Simulation summary

ωB97M-V/SMD//B3LYP-D4 gives the splitting of SiH(GeH3)2-GeH3 (model cluster for SiGe) at its Si–Ge bond by the HF2⁻ anion together with the NH4⁺ cation in aqueous medium (3 further explicit waters, etchant at 1 mol/L, its parts already together, associative path) (remark: this method missed its lab check) a Gibbs free energy of the reactant complex relative to the separated reactants at 25 °C of 24.4 kJ/mol, a ΔG‡(TS1) relative to separated reactants (Si–F formation + 2 H transfers, 25 °C) of 75.8 kJ/mol, a Gibbs free energy at 25 °C of adduct intermediate Int1 referenced to the infinitely separated reactants of 67.0 kJ/mol, a second-intermediate free energy referenced to the free reactants (bond broken, entering group bonded to the centre, 25 °C) of 95.1 kJ/mol, a Gibbs energy ΔG of transition state 3 (hydrogen transfer step) with respect to infinitely separated reactants at 25 °C of 95.8 kJ/mol and a Gibbs free energy change from the separated reactants to the product complex at 25 °C of -36.8 kJ/mol. PBE0-D3(BJ)/SMD//B3LYP-D4 gives the aqueous cleavage of the Si-Si bond of Si(SiH3)F2-SiH3 (a cluster model of silicon) by water (6 further explicit waters, in pure water, associative path) (remark: this method missed its lab check) a Gibbs free energy of the reactant complex relative to the separated reactants at 25 °C of 23.4 kJ/mol, a free energy of TS1 (Si–O formation with H transfer) relative to the isolated reactants at 25 °C of 33.3 kJ/mol, a Gibbs free energy at 25 °C of adduct intermediate Int1 referenced to the infinitely separated reactants of 13.8 kJ/mol, a ΔG(separated reactants → TS2) for Si–Si bond cleavage at 25 °C of 61.8 kJ/mol, a second-intermediate free energy referenced to the free reactants (bond broken, entering group bonded to the centre, 25 °C) of 57.1 kJ/mol and a Gibbs free energy change from the separated reactants to the product complex at 25 °C of -83.5 kJ/mol. PBE0-D3(BJ)/SMD//B3LYP-D4 predicts that neutral Zn–Te bond hydrolysis in Zn(OH)(H2O)2–TeH (ZnTe cluster model) in water (3 further explicit waters, in pure water, hydrolysis) (remark: this method missed its lab check; includes the metal's uptake of water; the metal may hold too few waters) has a Gibbs free energy of the reactant complex relative to the separated reactants at 25 °C of -14.8 kJ/mol and a Gibbs free energy change from the separated reactants to the product complex at 25 °C of 36.4 kJ/mol. PBE0-D3(BJ)/SMD//B3LYP-D4 gives the aqueous cleavage of the Si-Br bond of Si(SiH3)3-Br (a cluster model of silicon after a halogen's etch) by OH⁻ (4 further explicit waters, etchant at 1 mol/L, direct path with no adduct) (remark: this method missed its lab check) a Gibbs free energy of the reactant complex relative to the separated reactants at 25 °C of 33.6 kJ/mol and a Gibbs free energy change from the separated reactants to the product complex at 25 °C of -83.3 kJ/mol. ωB97M-V/C-PCM//B3LYP-D4 gives the aqueous cleavage of the Si-C bond of Si(OH)3-CH3 (a cluster model of a low-k organosilicate) by acid hydrolysis with H3O⁺ (no further explicit waters, etchant at 1 mol/L, direct path with no adduct) (remark: this method missed its lab check; a structure keeps a stray imaginary mode; with so few waters the separated reactants lie too high, so the etchant seems too reactive) a Gibbs free energy of the reactant complex relative to the separated reactants at 25 °C of -18.9 kJ/mol. r²SCAN-D4/SMD//B3LYP-D4 gives the oxidation of the Ge–H bond in the SiGe cluster model Ge(SiH3)2(OH)–H by H2O2 in aqueous solution (3 further explicit waters, etchant at 1 mol/L, multistep oxidation) (remark: this method missed its lab check) a Gibbs free energy of the reactant complex relative to the separated reactants at 25 °C of 15.1 kJ/mol, a ΔG‡(TS1) relative to separated reactants (Ge–O formation + 3 H transfers, 25 °C) of 85.5 kJ/mol, a G_rel of the intermediate (adduct, 25 °C, separated reactants as reference) of 75.0 kJ/mol, a ΔG(isolated reactants → TS2) at 25 °C (H-O forms while Ge-H and O-O break in TS2) of 114.2 kJ/mol and a Gibbs free energy change from the separated reactants to the product complex at 25 °C of -365.4 kJ/mol. ωB97M-V/C-PCM//B3LYP-D4 predicts that the wet-chemical oxidation of SiGe by aqueous H2O2 as modeled at the Si-Si bond of the Si(OH)3-Si(SiH3)(GeH3)2 cluster (3 further explicit waters, etchant at 1 mol/L, multistep oxidation) (remark: this method missed its lab check) has a Gibbs free energy of the reactant complex relative to the separated reactants at 25 °C of 19.8 kJ/mol, a free energy of TS1 (Si–O formation with H transfer) relative to the isolated reactants at 25 °C of 80.4 kJ/mol, a G_rel of the intermediate (adduct, 25 °C, separated reactants as reference) of 82.2 kJ/mol, a G_rel of TS2 (Si–O formation, Si–Si and O–O scission, 2 × H transfer, 25 °C, zero at isolated reactants) of 100.2 kJ/mol and a Gibbs free energy change from the separated reactants to the product complex at 25 °C of -498.9 kJ/mol. PBE0-D3(BJ)/SMD//B3LYP-D4 gives the H3O⁺-promoted hydrolysis of the Si–N bond of the Si3N4 model cluster Si(NH2)2(OH)-NHSiH3 in water (6 further explicit waters, etchant at 1 mol/L, associative path) (remark: this method missed its lab check) a Gibbs free energy of the reactant complex relative to the separated reactants at 25 °C of -24.7 kJ/mol, a Gibbs free energy of the first transition state (Si-O bond formation) relative to the separated reactants at 25 °C of 2.0 kJ/mol, a Gibbs free energy at 25 °C of adduct intermediate Int1 referenced to the infinitely separated reactants of -22.3 kJ/mol, a TS2 free energy vs. free reactants (2 H transfers, 25 °C) of -16.1 kJ/mol, a Gibbs free energy change from the separated reactants to the second intermediate, an adduct, at 25 °C of -21.4 kJ/mol and a Gibbs free energy change for forming the third intermediate (adduct) from the isolated reactants at 25 °C of -70.4 kJ/mol. PBE0-D3(BJ)/SMD//B3LYP-D4 predicts that the reaction SiF3-OSn(OH)3 + HF (aqueous Si–O cleavage, Sn silicate cluster model) (3 further explicit waters, etchant at 1 mol/L, associative path) (remark: this method missed its lab check; includes the metal's uptake of water; the metal may hold too few waters; forms with a further bridge, which can be much lower, were left out) has a Gibbs free energy of the reactant complex relative to the separated reactants at 25 °C of -32.5 kJ/mol, a free energy of TS1 (Si–F formation with H transfer) relative to the isolated reactants at 25 °C of -10.1 kJ/mol, a Gibbs free energy at 25 °C of adduct intermediate Int1 referenced to the infinitely separated reactants of -31.3 kJ/mol, a TS2 free energy vs. free reactants (2 H transfers, 25 °C) of -16.1 kJ/mol, a Gibbs free energy change from the separated reactants to the second intermediate, an adduct, at 25 °C of -24.8 kJ/mol and a free-energy change at 25 °C on going from the isolated reactants to the third transition state (formation of the Si-O bond) of -13.2 kJ/mol. LC-ωPBE-D3(BJ)/SMD//B3LYP-D4 gives the Si-Si bond rupture of SiHF-Si under attack by F⁻ (with NH4⁺) in aqueous solution, on an edge of a ten-atom cage of silicon with H caps, as on a (100) face (cluster model) (3 further explicit waters, etchant at 1 mol/L, its parts already together, associative path) (remark: this method missed its lab check) a Gibbs free energy of the reactant complex relative to the separated reactants at 25 °C of 10.6 kJ/mol, a Gibbs free energy at 25 °C of adduct intermediate Int1 referenced to the infinitely separated reactants of 7.6 kJ/mol, a second-intermediate free energy referenced to the free reactants (bond broken, entering group bonded to the centre, 25 °C) of 76.6 kJ/mol, a G(Int3) − G(separated reactants) at 25 °C (Int3: bond cleaved, new group on the centre) of 76.3 kJ/mol, a G_rel of the 4th TS (H transfer, 25 °C, zero at separated reactants) of 74.7 kJ/mol and a Gibbs free energy change from the separated reactants to the product complex at 25 °C of -65.1 kJ/mol. ωB97M-V/SMD//B3LYP-D4 gives Si–Si bond cleavage in the silicon cluster model SiH2F-SiH3 by OH⁻ in the presence of N(CH3)4⁺ in aqueous solution (3 further explicit waters, etchant at 1 mol/L, its parts already together, associative path) (remark: this method missed its lab check) a Gibbs free energy of the reactant complex relative to the separated reactants at 25 °C of 27.4 kJ/mol, a G_rel of the intermediate (adduct, 25 °C, separated reactants as reference) of -24.7 kJ/mol, a Gibbs energy ΔG of the second TS (silicon–silicon bond cleavage and hydrogen transfer) relative to the separate reactants at 25 °C of -2.7 kJ/mol and a Gibbs free energy change from the separated reactants to the product complex at 25 °C of -129.7 kJ/mol. DLPNO-CCSD(T)/CBS//B3LYP-D4 plus ωB97M-V/SMD solvation gives the H3O⁺-promoted hydrolysis of the Si–N bond of the Si3N4 model cluster Si(OH)3-NHSiH3 in water (1 further explicit water, etchant at 1 mol/L, associative path) (remark: this method missed its lab check; with so few waters the separated reactants lie too high, so the etchant seems too reactive) a Gibbs free energy of the reactant complex relative to the separated reactants at 25 °C of 6.8 kJ/mol, a Gibbs free energy of the first transition state (Si-O bond formation) relative to the separated reactants at 25 °C of 14.8 kJ/mol, a G_rel of the intermediate (adduct, 25 °C, separated reactants as reference) of 7.6 kJ/mol, a G_rel of transition state 2 (H transfer and Si–N bond rupture, 25 °C, zero at the isolated reactants) of 26.6 kJ/mol and a Gibbs free energy change from the separated reactants to the product complex at 25 °C of -54.3 kJ/mol. ωB97M-V/C-PCM//B3LYP-D4 predicts that the breaking of the In-O bond in a cluster model of In2O3, InCl2(H2O)-OIn(OH)2(H2O), by aqueous H2O2 along a pathway that preserves the latter's O-O bond (3 further explicit waters, etchant at 1 mol/L, a path on which the metal first binds the new group) (remark: this method missed its lab check; includes the metal's uptake of water; the metal may hold too few waters; forms with a further bridge, which can be much lower, were left out) has a Gibbs free energy of the reactant complex relative to the separated reactants at 25 °C of -69.4 kJ/mol, a Gibbs free energy of the first transition state (In-O bond formation) relative to the separated reactants at 25 °C of -58.2 kJ/mol, a G_rel of the 1st intermediate (intact bond, new metal-bound group other than H2O, T = 25 °C, referenced to separated reactants) of -83.3 kJ/mol, a Gibbs free energy change at 25 °C from the separated reactants to the second intermediate, with the bond intact and a new non-water ligand on the metal center of -80.2 kJ/mol, a Gibbs free energy of TS3 (In-O bond cleavage) relative to the separated reactants at 25 °C of -41.0 kJ/mol and a Gibbs free energy change from the separated reactants to the product complex at 25 °C of -55.6 kJ/mol. LC-ωPBE-D3(BJ)/SMD//B3LYP-D4 predicts that the cleavage of the Ge–H bond in the SiGe cluster model Ge(GeH3)(SiH3)2–H by HF in aqueous solution (3 further explicit waters, etchant at 1 mol/L, direct path with no adduct) (remark: this method missed its lab check) has a Gibbs free energy of the reactant complex relative to the separated reactants at 25 °C of 28.9 kJ/mol, a ΔGTS relative to the free reactants at 25 °C (Ge–F formed, Ge–H broken, H transferred) of 151.8 kJ/mol and a Gibbs free energy change from the separated reactants to the product complex at 25 °C of 27.7 kJ/mol. ωB97M-V/C-PCM//B3LYP-D4 gives the aqueous cleavage of the Si-Si bond of Si(SiH3)F2-SiH3 (a cluster model of silicon) by two HF (3 further explicit waters, etchant at 1 mol/L, its parts already together, associative path) (remark: this method missed its lab check) a Gibbs free energy of the reactant complex relative to the separated reactants at 25 °C of 32.0 kJ/mol. DLPNO-CCSD(T)/CBS//B3LYP-D4 plus ωB97M-V/SMD solvation gives the Si etch reaction in which HF(aq) and H3O⁺(aq) cleave the Si-Si bond of the model cluster SiH2F-SiH3 (3 further explicit waters, etchant at 1 mol/L, its parts already together, associative path) (remark: this method missed its lab check) a Gibbs free energy of the reactant complex relative to the separated reactants at 25 °C of 34.3 kJ/mol, a G_rel of the intermediate (adduct, 25 °C, separated reactants as reference) of 54.4 kJ/mol, a Gibbs energy ΔG of the second TS (silicon–silicon bond cleavage and hydrogen transfer) relative to the separate reactants at 25 °C of 125.4 kJ/mol and a Gibbs free energy change from the separated reactants to the product complex at 25 °C of -96.9 kJ/mol. ωB97M-V/SMD//B3LYP-D4 gives the H2O2/HF(aq) oxidation of Si(OH)3-H (Si-H bond) (3 further explicit waters, etchant at 1 mol/L, its parts already together, multistep oxidation) (remark: this method missed its lab check) a Gibbs free energy of the reactant complex relative to the separated reactants at 25 °C of 19.8 kJ/mol, a free energy of TS1 (Si–O formation with H transfer) relative to the isolated reactants at 25 °C of 67.3 kJ/mol, a G_rel of the intermediate (adduct, 25 °C, separated reactants as reference) of 65.7 kJ/mol, a ΔG(TS2) vs. separated reactants (O–H formation, Si–H and O–O scission, H transfer, 25 °C) of 119.6 kJ/mol and a Gibbs free energy change from the separated reactants to the product complex at 25 °C of -462.2 kJ/mol. PBE0-D3(BJ)/SMD//B3LYP-D4 predicts that the Ge-Ge bond scission of the Ge model cluster GeH(OH)2-GeH3 by HF in the presence of H3O⁺ in water (3 further explicit waters, etchant at 1 mol/L, its parts already together, associative path) (remark: this method missed its lab check) has a Gibbs free energy of the reactant complex relative to the separated reactants at 25 °C of 5.1 kJ/mol, a Gibbs free energy at 25 °C of adduct intermediate Int1 referenced to the infinitely separated reactants of 68.7 kJ/mol, a ΔG(separated reactants → TS2) for Ge–Ge bond cleavage at 25 °C of 158.8 kJ/mol, a second-intermediate free energy referenced to the free reactants (bond broken, entering group bonded to the centre, 25 °C) of 148.7 kJ/mol, a Gibbs energy ΔG of transition state 3 (involving 2 hydrogen transfers) at 25 °C referenced to the reactants at infinite separation of 144.7 kJ/mol and a Gibbs free energy change from the separated reactants to the product complex at 25 °C of 13.9 kJ/mol. PBE0-D3(BJ)/SMD//B3LYP-D4 predicts that the aqueous cleavage of the Si-Ge bond of Si(GeH3)(OH)2-GeH3 (a cluster model of SiGe) by HF2⁻ (1 further explicit water, etchant at 1 mol/L, associative path) (remark: this method missed its lab check; with so few waters the separated reactants lie too high, so the etchant seems too reactive) has a Gibbs free energy of the reactant complex relative to the separated reactants at 25 °C of 4.8 kJ/mol, a Gibbs free energy of the first transition state (Si-F bond formation) relative to the separated reactants at 25 °C of 51.6 kJ/mol, a Gibbs free energy at 25 °C of adduct intermediate Int1 referenced to the infinitely separated reactants of 30.8 kJ/mol, a Gibbs energy of the Si–Ge cleavage transition state (TS2) at 25 °C measured from the reactants at infinite separation of 45.1 kJ/mol, a second-intermediate free energy referenced to the free reactants (bond broken, entering group bonded to the centre, 25 °C) of 22.5 kJ/mol and a Gibbs energy ΔG of transition state 3 (involving 2 hydrogen transfers) at 25 °C referenced to the reactants at infinite separation of 20.7 kJ/mol. PBE0-D3(BJ)/SMD//B3LYP-D4 gives the breaking of the silicon–oxygen bond of Si(OSiH3)(OH)F-OSiH3, a cluster mimicking SiO2, by the F⁻ anion with the NH4⁺ cation in water (3 further explicit waters, etchant at 1 mol/L, its parts already together, associative path) (remark: this method missed its lab check) a Gibbs free energy of the reactant complex relative to the separated reactants at 25 °C of 12.2 kJ/mol, a Gibbs free energy at 25 °C of adduct intermediate Int1 referenced to the infinitely separated reactants of 7.7 kJ/mol, a Gibbs free energy change from the separated reactants to the second intermediate, an adduct, at 25 °C of 66.8 kJ/mol, a Gibbs free energy of TS3 (Si-O bond cleavage) relative to the separated reactants at 25 °C of 68.9 kJ/mol and a Gibbs free energy change from the separated reactants to the product complex at 25 °C of 16.2 kJ/mol. ωB97M-V/SMD//B3LYP-D4 predicts that OH⁻-induced splitting of TaO(OH)2-OTaO(OH)2 (Ta2O5 model cluster) at its Ta–O bond under aqueous conditions (6 further explicit waters, etchant at 1 mol/L, hydrolysis) (remark: this method missed its lab check; includes the metal's uptake of water; the metal may hold too few waters; forms with a further bridge, which can be much lower, were left out) has a Gibbs free energy of the reactant complex relative to the separated reactants at 25 °C of -159.9 kJ/mol, a ΔGTS relative to the free reactants for Ta–O bond scission at 25 °C of -101.4 kJ/mol and a Gibbs free energy change from the separated reactants to the product complex at 25 °C of -124.7 kJ/mol. r²SCAN-D4/SMD//B3LYP-D4 gives the splitting of GeH2(OH)-SiH3 (model cluster for SiGe) at its Ge–Si bond by the OH⁻ anion together with the N(CH3)4⁺ cation in aqueous medium (3 further explicit waters, etchant at 1 mol/L, its parts already together, associative path) (remark: this method missed its lab check) a Gibbs free energy of the reactant complex relative to the separated reactants at 25 °C of -0.8 kJ/mol, a free energy of TS1 (Ge–O formation with H transfer) relative to the isolated reactants at 25 °C of 27.9 kJ/mol, a Gibbs free energy at 25 °C of adduct intermediate Int1 referenced to the infinitely separated reactants of 26.8 kJ/mol, a Gibbs energy of the Ge–Si cleavage transition state (TS2) at 25 °C measured from the reactants at infinite separation of 90.5 kJ/mol, a second-intermediate free energy referenced to the free reactants (bond broken, entering group bonded to the centre, 25 °C) of 66.5 kJ/mol and a Gibbs energy ΔG of transition state 3 (hydrogen transfer step) with respect to infinitely separated reactants at 25 °C of 68.2 kJ/mol. ωB97M-V/C-PCM//B3LYP-D4 predicts that the aqueous cleavage of the Si-Si bond of Si(OH)F-Si on an edge of a ten-atom cage cut from silicon and capped with H, as on a (100) face (a cluster model of silicon) by NH2O⁻ (3 further explicit waters, etchant at 1 mol/L, associative path) (remark: this method missed its lab check) has a Gibbs free energy of the reactant complex relative to the separated reactants at 25 °C of -41.3 kJ/mol, a free energy of TS1 (Si–O formation with H transfer) relative to the isolated reactants at 25 °C of -13.4 kJ/mol, a Gibbs free energy at 25 °C of adduct intermediate Int1 referenced to the infinitely separated reactants of -49.9 kJ/mol, a ΔG(separated reactants → TS2) for Si–Si bond cleavage at 25 °C of -39.5 kJ/mol, a second-intermediate free energy referenced to the free reactants (bond broken, entering group bonded to the centre, 25 °C) of -48.3 kJ/mol and a Gibbs energy ΔG of transition state 3 (hydrogen transfer step) with respect to infinitely separated reactants at 25 °C of -37.0 kJ/mol. LC-ωPBE-D3(BJ)/SMD//B3LYP-D4 predicts that the wet-chemical oxidation of SiGe by aqueous peracetic acid as modeled at the Ge-H bond of the Ge(GeH3)(SiH3)2-H cluster (3 further explicit waters, etchant at 1 mol/L, one-step oxidation) (remark: this method missed its lab check) has a Gibbs free energy of the reactant complex relative to the separated reactants at 25 °C of 17.8 kJ/mol, a free energy of activation (ΔG‡) measured from the separate reactants for rupture of the Ge-H and O-O bonds to give new Ge-O and H-O bonds at 25 °C of 137.3 kJ/mol and a Gibbs free energy change from the separated reactants to the product complex at 25 °C of -334.4 kJ/mol. ωB97M-V/C-PCM//B3LYP-D4 gives the aqueous cleavage of the Zn-O bond of Zn(OH)(H2O)2-OZn(OH)(H2O)2 (a cluster model of an oxide of In, Ga, Zn or Sn, such as IGZO or ITO) by two HF (3 further explicit waters, etchant at 1 mol/L, its parts already together, a path on which the metal first binds the new group) (remark: this method missed its lab check; includes the metal's uptake of water; the metal may hold too few waters; forms with a further bridge, which can be much lower, were left out) a Gibbs free energy of the reactant complex relative to the separated reactants at 25 °C of -73.2 kJ/mol, a Gibbs free energy of the first transition state (Zn-F bond formation) relative to the separated reactants at 25 °C of -62.7 kJ/mol, a G_rel of the 1st intermediate (intact bond, new metal-bound group other than H2O, T = 25 °C, referenced to separated reactants) of -90.1 kJ/mol, a free energy of the second transition state (formation of the Zn–F bond) relative to the isolated reactants at 25 °C of -57.7 kJ/mol, a Gibbs free energy change at 25 °C from the separated reactants to the second intermediate, with the bond intact and a new non-water ligand on the metal center of -88.3 kJ/mol and a Gibbs energy ΔG of transition state 3 (hydrogen transfer step) with respect to infinitely separated reactants at 25 °C of -42.5 kJ/mol. LC-ωPBE-D3(BJ)/SMD//B3LYP-D4 predicts that the aqueous cleavage of the Si-Si bond of SiHF-Si on an edge of a ten-atom cage cut from silicon and capped with H, as on a (100) face (a cluster model of silicon) by acid hydrolysis with H3O⁺ (3 further explicit waters, etchant at 1 mol/L, associative path) (remark: this method missed its lab check; probably too high, as the hydronium must stay beside the bond) has a Gibbs free energy of the reactant complex relative to the separated reactants at 25 °C of 36.1 kJ/mol, a ΔG‡(TS1) relative to separated reactants (Si–O formation + 2 H transfers, 25 °C) of 134.3 kJ/mol, a G_rel of the intermediate (adduct, 25 °C, separated reactants as reference) of 125.8 kJ/mol, a Gibbs energy at 25 °C of the second activated complex (Si–Si bond scission and 2 hydrogen transfers) taking the separated reactants as zero of 168.7 kJ/mol and a Gibbs free energy change from the separated reactants to the product complex at 25 °C of -20.8 kJ/mol. r²SCAN-D4/SMD//B3LYP-D4 predicts that the aqueous oxidation of the Si-H bond of Si(OSiH3)(SiH3)2-H (a cluster model of silicon's native oxide) by peracetic acid with HF (3 further explicit waters, etchant at 1 mol/L, its parts already together, multistep oxidation) (remark: this method missed its lab check) has a Gibbs free energy of the reactant complex relative to the separated reactants at 25 °C of 28.7 kJ/mol, a ΔG‡(TS1) relative to separated reactants (Si–O formation + 3 H transfers, 25 °C) of 68.3 kJ/mol, a G_rel of the intermediate (adduct, 25 °C, separated reactants as reference) of 62.4 kJ/mol, a ΔG(TS2) relative to separated reactants at 25 °C, H–O forms, Si–H breaks, O–O breaks and 3 H transfers of 66.2 kJ/mol and a Gibbs free energy change from the separated reactants to the product complex at 25 °C of -416.8 kJ/mol. LC-ωPBE-D3(BJ)/SMD//B3LYP-D4 gives aqueous-phase scission of the Si-N linkage of the cluster Si(NH2)2(OH)-NH2 (model for Si3N4) by HO2⁻, keeping the anion's O-O bond unbroken (3 further explicit waters, etchant at 1 mol/L, associative path) (remark: this method missed its lab check) a Gibbs free energy of the reactant complex relative to the separated reactants at 25 °C of 4.2 kJ/mol, a Gibbs free energy of the first transition state (Si-O bond formation) relative to the separated reactants at 25 °C of 40.6 kJ/mol, a Gibbs free energy at 25 °C of adduct intermediate Int1 referenced to the infinitely separated reactants of 20.3 kJ/mol, a ΔG(separated reactants → TS2) at 25 °C (H transfer) of 30.8 kJ/mol, a Gibbs free energy change from the separated reactants to the second intermediate, an adduct, at 25 °C of 9.1 kJ/mol and a Gibbs energy ΔG of transition state 3 (hydrogen transfer step) with respect to infinitely separated reactants at 25 °C of 12.9 kJ/mol. ωB97M-V/SMD//B3LYP-D4 predicts that NH3-assisted hydrolysis of the Ge-H bond in GeH2(GeH3)-H, a Ge cluster model, in water (3 further explicit waters, etchant at 1 mol/L, direct path with no adduct) (remark: this method missed its lab check) has a Gibbs free energy of the reactant complex relative to the separated reactants at 25 °C of 28.5 kJ/mol, a ΔGTS relative to the free reactants at 25 °C (Ge–O formed, Ge–H broken, H transferred) of 149.9 kJ/mol and a Gibbs free energy change from the separated reactants to the product complex at 25 °C of 30.9 kJ/mol. LC-ωPBE-D3(BJ)/SMD//B3LYP-D4 predicts that the aqueous SiF3-H + H2O reaction (Si–H cleavage assisted by NH3) (3 further explicit waters, etchant at 1 mol/L, associative path) (remark: this method missed its lab check) has a Gibbs free energy of the reactant complex relative to the separated reactants at 25 °C of 33.6 kJ/mol, a Gibbs free energy at 25 °C of adduct intermediate Int1 referenced to the infinitely separated reactants of -44.6 kJ/mol, a free energy of the second transition state (formation of the Si–O bond) relative to the isolated reactants at 25 °C of -5.7 kJ/mol, a Gibbs free energy change from the separated reactants to the second intermediate, an adduct, at 25 °C of -10.7 kJ/mol, a Gibbs energy of the third transition state relative to the separated reactants (Si-H breaks and 3 H transfers, 25 °C) of 42.5 kJ/mol and a Gibbs free energy change from the separated reactants to the product complex at 25 °C of -126.9 kJ/mol. r²SCAN-D4/SMD//B3LYP-D4 predicts that the SiH2(SiH3)-H + H2O2 + F⁻ reaction in water oxidizing the Si-H bond (silicon cluster model) (3 further explicit waters, etchant at 1 mol/L, its parts already together, multistep oxidation) (remark: this method missed its lab check) has a Gibbs free energy of the reactant complex relative to the separated reactants at 25 °C of 25.2 kJ/mol, a Gibbs free energy of the first transition state (Si-F bond formation) relative to the separated reactants at 25 °C of 61.6 kJ/mol, a G_rel of the intermediate (adduct, 25 °C, separated reactants as reference) of 56.1 kJ/mol, a ΔG(TS2) vs. separated reactants (O–H formation, Si–H and O–O scission, H transfer, 25 °C) of 81.3 kJ/mol and a Gibbs free energy change from the separated reactants to the product complex at 25 °C of -391.0 kJ/mol. PBE0-D3(BJ)/SMD//B3LYP-D4 predicts that the aqueous reaction in which HF breaks the Ge-Ge bond of the Ge model cluster GeH2(GeH3)-GeH3 (no further explicit waters, etchant at 1 mol/L, direct path with no adduct) (remark: this method missed its lab check) has a Gibbs free energy of the reactant complex relative to the separated reactants at 25 °C of 19.4 kJ/mol, a G_rel(TS) referenced to separated reactants, Ge-F bond making, Ge-Ge bond breaking plus H transfer, 25 °C of 193.9 kJ/mol and a Gibbs free energy change from the separated reactants to the product complex at 25 °C of 13.8 kJ/mol.